Calculated properties

Q: What does EAM (force field) give for Pd8Ni3Pt (space group P1)?
A: The elastic Debye temperature θD is 284.4 K.

Task: estimate the PBEsol result for a Ge substitutional on Pb in Sr4HgPb2 (space group R-3m) (1 out of 8).
Answer: substitution energy E_sub 0.12 eV